## Tl2Zr3OF12 [R-3m, No. 166]
r²SCAN results
max. phonon frequency: 679 cm^-1
maximum ωLO(Γ): 673 cm^-1
average phonon wavenumber: 270 cm^-1
equivalent Debye temperature for the first phonon frequency moment: 518 K
largest phonon band gap: 62 cm^-1
ZPE: 50.2 meV per atom

## 6H-perovskite Ba3TiIr2O9
r²SCAN results
remark: may be too low, without LO-TO splitting
max. phonon frequency: 755 cm^-1